Simulation summary

| Crystal | Symmetry | Case | Method | Result | experiment |
|---|---|---|---|---|---|
| ZrCuSi | Pnma | - | r²SCAN+rVV10 | magnetic moment 0.00 μB per atom | - |
| ThSiP4 | P21 | - | r2SCAN meta-GGA | magnetic moment 0.00 μB per atom | - |
| InZnPdLi | No. 216 | - | r2SCAN meta-GGA | phonon-limited resistivity at 300 K 7.0 μΩ cm | - |
| ThGe2 | No. 63 | - | r2SCAN meta-GGA | density 8.86 g/cm³; energy above competing phases 23 meV/atom; cohesive energy 5.22 eV/atom; states at Fermi level 0.33 per eV per atom | density 8.66 g/cm³ (ZrSi2 type, X-ray) |
| NiScAs | No. 62 | - | r²SCAN+rVV10 | magnetic moment 0.00 μB per atom | - |
| SrNaSbI2 | No. 129 | - | r2SCAN meta-GGA | least plasma energy over polarisations 0.01 eV; share of sunlight that a flat surface absorbs 54 %; plasmonic quality −ε1/ε2 at 1064 nm 2.83; reflectance at 1064 nm 64 %; contrast of the reflectance between polarisations at 1064 nm 71 points | - |
| Cs3Tl(TeO3)2 | Cm | - | HSE06 hybrid DFT | calculated band gap 3.33 eV | - |
| YPS | No. 62 | - | GW (G0W0@r²SCAN) | calculated band gap 0.95 eV | - |
| VCu2RbS4 | No. 40 | - | r2SCAN meta-GGA | electronic permittivity 5.66 | - |
| CsGaO2 | I-42d | - | r2SCAN meta-GGA | static dielectric constant 11.1 | - |
| Sc2HfSnB | P4/mmm | - | PBEsol, Reuss's bound at 300 K | Reuss bulk modulus at 300 K by PBEsol 100.3 GPa | - |
| TiSiS | P4/nmm | - | PBEsol with the coupling to phonons | Sommerfeld coefficient γ 1.93 mJ/(mol K²) | - |
| Hg3BrF5 | No. 8 | - | r²SCAN+D4 | density 8.52 g/cm³ | - |
| CaTeO3 | No. 62 | - | r²SCAN, averaged at 300 K | mean hole mass 1.52 mₑ | - |
| WSi2N4 | No. 160 | - | r2SCAN meta-GGA | density-of-states mass of the electrons 1.98 mₑ; electron mass in the lightest direction 0.34 mₑ; electrons' distance to the next band at their edge 2.81 eV; density-of-states mass of the holes 1.06 mₑ; hole mass in the lightest direction 0.92 mₑ; hole mass in the heaviest direction 1.65 mₑ | - |
| NbFeB3 | Cmcm | wavelength: 450, thickness: 10 | DFT (PBEsol) | reflectance at 450 nm 53 %; plasmonic quality −ε1/ε2 at 450 nm 0.00; lightness L* 80; redness a* 1; yellowness b* 3; chroma C* 4 | - |